Computed values

| compound | space group | case | functional | average nearest-neighbor distance [angstrom] | distance between the outermost atomic planes [angstrom] | mean interlayer d-spacing [angstrom] |
|---|---|---|---|---|---|---|
| La2GeI2 | P-3m1 | sheet, 2 layers | r2SCAN+D3(BJ) | 3.172 | 18.37 | 10.89 |